{"compound": "Hg₃Cd₄Te₆I₂", "space_group": "Cm", "method": "r²SCAN", "E_form [eV/atom]": -0.4}